{"formula": "CrMnMgS4", "sg": "C2/c", "xc": "r2SCAN", "elastic modulus c11 [GPa]": 97.6, "elastic modulus c12 [GPa]": 71.5, "elastic modulus c13 [GPa]": 63.1, "elastic modulus c22 [GPa]": 105, "elastic modulus c23 [GPa]": 71.1, "elastic modulus c33 [GPa]": 104}
{"formula": "C10H8Br2CuN2", "sg": "C2/c", "xc": "r²SCAN+rVV10", "elastic modulus c11 [GPa]": 17.9, "elastic modulus c12 [GPa]": 6.4, "elastic modulus c13 [GPa]": 17.4, "elastic modulus c22 [GPa]": 52.7, "elastic modulus c23 [GPa]": 5.2, "elastic modulus c33 [GPa]": 24.7}
{"formula": "Ca2Ir3Al", "sg": "R-3m", "xc": "r2SCAN", "elastic modulus c11 [GPa]": 240, "elastic modulus c12 [GPa]": 128, "elastic modulus c13 [GPa]": 87.6, "elastic modulus c33 [GPa]": 231, "elastic modulus c44 [GPa]": 46.9, "elastic modulus c14 [GPa]": 7.7}
{"formula": "AuIrBa3", "sg": "P21/m", "xc": "r2SCAN", "elastic modulus c46 [GPa]": 1.4}
{"formula": "PtPd3Y4", "sg": "Pm", "xc": "r2SCAN", "elastic modulus c11 [GPa]": 137, "elastic modulus c12 [GPa]": 92.6, "elastic modulus c13 [GPa]": 65.6, "elastic modulus c22 [GPa]": 134, "elastic modulus c23 [GPa]": 82.6, "elastic modulus c33 [GPa]": 113}
{"formula": "Sn4SI6", "sg": "C2/m", "xc": "r²SCAN+rVV10", "elastic modulus c11 [GPa]": 27.3, "elastic modulus c12 [GPa]": 15.4, "elastic modulus c13 [GPa]": 14.3, "elastic modulus c22 [GPa]": 38.7, "elastic modulus c23 [GPa]": 15.6, "elastic modulus c33 [GPa]": 29.4}
{"formula": "RhNbP", "sg": "Pnma", "xc": "r2SCAN", "elastic modulus c44 [GPa]": 98.8, "elastic modulus c55 [GPa]": 84.2, "elastic modulus c66 [GPa]": 126}
{"formula": "CaSb4Te7", "sg": "P-3m1", "xc": "r²SCAN+rVV10", "elastic modulus c11 [GPa]": 74.0, "elastic modulus c12 [GPa]": 19.3, "elastic modulus c13 [GPa]": 19.9, "elastic modulus c33 [GPa]": 37.0, "elastic modulus c44 [GPa]": 22.2, "elastic modulus c14 [GPa]": 10.9}
{"formula": "Mn3Co2O8", "sg": "Pmn21", "xc": "r²SCAN+U", "elastic modulus c44 [GPa]": 32.6, "elastic modulus c55 [GPa]": 48.4, "elastic modulus c66 [GPa]": 109}
{"formula": "CrCsP2S7", "sg": "C2", "xc": "r2SCAN", "elastic modulus c44 [GPa]": 2.0, "elastic modulus c55 [GPa]": 7.1, "elastic modulus c66 [GPa]": 22.9, "elastic modulus c15 [GPa]": -0.3, "elastic modulus c25 [GPa]": -2.4, "elastic modulus c35 [GPa]": 0.3}
{"formula": "RhPdO4", "sg": "P21/c", "xc": "r2SCAN", "elastic modulus c46 [GPa]": -57.0}
{"formula": "AlBa3O4", "sg": "Pnma", "xc": "r2SCAN", "elastic modulus c11 [GPa]": 101, "elastic modulus c12 [GPa]": 44.9, "elastic modulus c13 [GPa]": 36.8, "elastic modulus c22 [GPa]": 122, "elastic modulus c23 [GPa]": 52.8, "elastic modulus c33 [GPa]": 86.0}
{"formula": "MgPSeS2", "sg": "C2/m", "xc": "r²SCAN+rVV10", "elastic modulus c11 [GPa]": 104, "elastic modulus c12 [GPa]": 23.2, "elastic modulus c13 [GPa]": 4.6, "elastic modulus c22 [GPa]": 108, "elastic modulus c23 [GPa]": 4.3, "elastic modulus c33 [GPa]": 30.5}
{"formula": "C6H16F2N2O6SU", "sg": "P-1", "xc": "r²SCAN+rVV10", "elastic modulus c11 [GPa]": 43.0, "elastic modulus c12 [GPa]": 20.3, "elastic modulus c13 [GPa]": 21.0, "elastic modulus c22 [GPa]": 65.0, "elastic modulus c23 [GPa]": 17.3, "elastic modulus c33 [GPa]": 46.6}
{"formula": "Rh19Ca5P12", "sg": "P-62m", "xc": "r2SCAN", "elastic modulus c11 [GPa]": 282, "elastic modulus c12 [GPa]": 157, "elastic modulus c13 [GPa]": 136, "elastic modulus c33 [GPa]": 253, "elastic modulus c44 [GPa]": 84.9}
{"formula": "Zn3V2", "sg": "I4/mmm", "xc": "r2SCAN", "elastic modulus c11 [GPa]": 216, "elastic modulus c12 [GPa]": 32.4, "elastic modulus c13 [GPa]": 83.3, "elastic modulus c33 [GPa]": 194, "elastic modulus c44 [GPa]": 106, "elastic modulus c66 [GPa]": 21.4}
{"formula": "SnB4S7", "sg": "Pmn21", "xc": "r2SCAN", "elastic modulus c11 [GPa]": 116, "elastic modulus c12 [GPa]": 30.4, "elastic modulus c13 [GPa]": 18.7, "elastic modulus c22 [GPa]": 152, "elastic modulus c23 [GPa]": 9.2, "elastic modulus c33 [GPa]": 149}
{"formula": "SnCl4·5H2O", "sg": "C2/c", "xc": "r²SCAN+rVV10", "elastic modulus c11 [GPa]": 28.0, "elastic modulus c12 [GPa]": 11.3, "elastic modulus c13 [GPa]": 11.8, "elastic modulus c22 [GPa]": 32.8, "elastic modulus c23 [GPa]": 10.8, "elastic modulus c33 [GPa]": 43.5}
{"formula": "Nb3GeC", "sg": "Cmcm", "xc": "r2SCAN", "elastic modulus c44 [GPa]": 97.0, "elastic modulus c55 [GPa]": 133, "elastic modulus c66 [GPa]": 161}
{"formula": "Re2Hg5O10", "sg": "P21/c", "xc": "r²SCAN+rVV10", "elastic modulus c44 [GPa]": 14.1, "elastic modulus c55 [GPa]": 22.2, "elastic modulus c66 [GPa]": 16.3, "elastic modulus c15 [GPa]": 10.0, "elastic modulus c25 [GPa]": 17.4, "elastic modulus c35 [GPa]": 5.4}
{"formula": "Zn4Cu5Pd", "sg": "C2/m", "xc": "r2SCAN", "elastic modulus c11 [GPa]": 218, "elastic modulus c12 [GPa]": 129, "elastic modulus c13 [GPa]": 84.4, "elastic modulus c22 [GPa]": 169, "elastic modulus c23 [GPa]": 128, "elastic modulus c33 [GPa]": 211}
{"formula": "Ba2PH", "sg": "P21/c", "xc": "r²SCAN+rVV10", "elastic modulus c11 [GPa]": 45.8, "elastic modulus c12 [GPa]": 29.4, "elastic modulus c13 [GPa]": 16.2, "elastic modulus c22 [GPa]": 73.4, "elastic modulus c23 [GPa]": 22.0, "elastic modulus c33 [GPa]": 52.8}
{"formula": "Co12LaB6", "sg": "R-3m", "xc": "r2SCAN", "elastic modulus c11 [GPa]": 365, "elastic modulus c12 [GPa]": 144, "elastic modulus c13 [GPa]": 118, "elastic modulus c33 [GPa]": 388, "elastic modulus c44 [GPa]": 128, "elastic modulus c14 [GPa]": -17.5}
{"formula": "NbMnLaCaO6", "sg": "Pc", "xc": "r²SCAN+U", "elastic modulus c44 [GPa]": 50.2, "elastic modulus c55 [GPa]": 59.6, "elastic modulus c66 [GPa]": 34.6, "elastic modulus c15 [GPa]": -7.5, "elastic modulus c25 [GPa]": 4.4, "elastic modulus c35 [GPa]": 11.9}